First-principles data

A neutral B interstitial in BaSi6 in Cmcm (28-atom cell, Si-rich) was studied in SOGGA (remark: doubtful: it includes the strain energy of another functional's geometry), where its formation energy equals 1.53 eV.
Within rVV10, an isolated sheet of Fe<sub>2</sub>NiTe<sub>2</sub> in Ibam, orthorhombic (1L) is found to have a cleavage energy of 0.50 J/m2.
Within HSE06, the S<sub>Se</sub> defect (site 4 of 5) in Cd<sub>8</sub>Se<sub>7</sub>Te in Pm, monoclinic (1 in every 14 substituted) is found to have a theoretical widest gap near the Fermi level of 1.522 eV and a theoretical gap between filled and empty levels of 1.522 eV.
Within PET-OMAD-S (machine-learned potential), Pd<sub>5</sub>AuAl<sub>6</sub> in P2/m, monoclinic is found to have a lowest optical phonon at the zone centre (negative if imaginary) of 52.60 cm⁻¹.
Within MACE-MPA-0 (machine-learned potential), In<sub>5</sub>Sn<sub>6</sub> in C2/m, monoclinic (remark: doubtful: it relaxed to a cell whose proportions differ from the given one's by over 8%) is found to have a formation energy of 0.05 eV/atom.
Within HISS, a (100)-oriented Sc<sub>4</sub>SiPS<sub>2</sub> surface in I-4m2, tetragonal (13.1 Å thin film) is found to have a density of states within about 0.2 eV of the Fermi level of 0.172 states/eV per atom.
The As<sub>P</sub> defect (next to 2 Hf and 4 Zr) in HfZr<sub>3</sub>P<sub>4</sub> in Pm-3m, cubic (1 in every 16 substituted) was studied in r²SCAN+SOC, where its substitution energy equals 0.48 eV.
Cr<sub>4</sub>AgZnTe<sub>4</sub>Se<sub>4</sub> in Imm2, orthorhombic was studied in MS0 (remark: doubtful: it includes the strain energy of another functional's geometry), where its formation energy equals -0.51 eV/atom.
Fe5Ga in C2/m was studied in MACE-MPA-0 (machine-learned potential), where its shear modulus (Hill average) equals 78.06 GPa, its Young's modulus (Hill average) equals 204.7 GPa, its Poisson's ratio (Hill average) equals 0.311, its longitudinal speed of sound in a polycrystal equals 5.995 km/s, its transverse speed of sound in a polycrystal equals 3.139 km/s and its elastic Debye temperature equals 454.2 K.
Within WC, Ba<sub>4</sub>TeI<sub>4</sub> in C2/m, monoclinic is found to have a density of states within about 0.2 eV of the Fermi level of 0.421 states/eV per atom.
a (100)-oriented Fe<sub>4</sub>Pt<sub>4</sub>Ni surface in I4/mmm, tetragonal (12.1 Å thin film) was studied in PBEsol, where its density of states within about 0.2 eV of the Fermi level equals 1.081 states/eV per atom, its spin polarisation near the Fermi level equals -51.17 % and its largest spin moment on one atom equals 2.956 μB.
CaV<sub>4</sub>O<sub>10</sub> in Pm, monoclinic was studied in HISS, where its largest spin moment on one atom equals 0.780 μB.
a (100)-oriented LaPtAuAl<sub>2</sub> surface in P4/nmm, tetragonal (6.6 Å thin film) was studied in r²SCAN, where its density of states within about 0.2 eV of the Fermi level equals 0.689 states/eV per atom.
a (001)-oriented TaIr surface in Pmma, orthorhombic (4.8 Å thin film) was studied in HSE12s, where its theoretical band gap equals 0.00 eV.
A (10-10) film of CsMo3Te3 (about 9 Å thick, with Rb for the outermost Cs) was studied in HISS, where its theoretical band gap equals 0.00 eV.
Within HSE06+D3, an isolated sheet of HfTe<sub>5</sub> (hafnium pentatelluride) in Cm, monoclinic (1L) is found to have an electron affinity of 4.21 eV.